compound	symmetry	functional	result
Al1 Au1 Ca1 Zn2	Imm2	DFT (r2SCAN)	nearest neighbours (Zn–Zn) 2.53 Å; nearest neighbours (Au–Zn) 2.56 Å; nearest neighbours (Au–Al) 2.58 Å; nearest neighbours (Ca–Au) 3.20 Å
Cu1 O6 Rh1 Te1	C2/c	r2SCAN+U	nearest neighbours (Te–O) 1.93 Å; nearest neighbours (Rh–O) 1.95 Å; nearest neighbours (Cu–O) 2.01 Å
F1 Ga1 O1	P21/c	DFT (r2SCAN)	nearest neighbours (Ga–O) 1.82 Å; nearest neighbours (Ga–F) 1.87 Å
Cl4 F2 Ir1 K2	I4/mmm	DFT (r2SCAN)	nearest neighbours (Ir–F) 1.93 Å; nearest neighbours (Ir–Cl) 2.33 Å; nearest neighbours (K–Cl) 3.30 Å
Ca1 Cl2 N2 Sr3	Cm	DFT (r2SCAN)	nearest neighbours (Ca–N) 2.46 Å; nearest neighbours (Sr–N) 2.57 Å; nearest neighbours (Sr–Cl) 3.04 Å
Ba3 O9 Os1 Ru2	R-3m	DFT (r2SCAN)	nearest neighbours (Os–O) 1.98 Å; nearest neighbours (Ru–O) 1.99 Å; nearest neighbours (Ba–O) 2.90 Å
Dy1 Si1 Ti1	P4/nmm	DFT (r2SCAN)	nearest neighbours (Ti–Si) 2.70 Å; nearest neighbours (Dy–Si) 2.96 Å
Ir2MnGa	Fm-3m	DFT (r2SCAN)	nearest neighbours (Ir–Ga) 2.62 Å; nearest neighbours (Ir–Mn) 2.62 Å
Nb3Se2S4	P3m1	r2SCAN+rVV10	nearest neighbours (Nb–S) 2.49 Å; nearest neighbours (Nb–Se) 2.59 Å
O7 Si2 Tb1 Tm1	C2	DFT (r2SCAN)	nearest neighbours (Si–O) 1.62 Å; nearest neighbours (Tm–O) 2.21 Å; nearest neighbours (Tb–O) 2.25 Å
C12H15ClN2OS	P-1	r2SCAN+rVV10	nearest neighbours (C–S) 1.76 Å
KVPO4·H2O	Pmn21	r2SCAN+U	nearest neighbours (H–O) 0.98 Å; nearest neighbours (P–O) 1.52 Å; nearest neighbours (V–O) 2.10 Å; nearest neighbours (K–O) 2.66 Å